Simulation summary

When CdMg3O4 (space group P-4m2) is calculated with DFT-r2SCAN, the average electron effective mass is 0.36 mₑ. When GeSi2O6 (space group C222) is calculated with mBJ, the average electron effective mass is 0.64 mₑ.